Calculated properties

Task: estimate the r2SCAN result for the (130) surface of FeIr5 (Cmmm).
Answer: workfunction 5.0 eV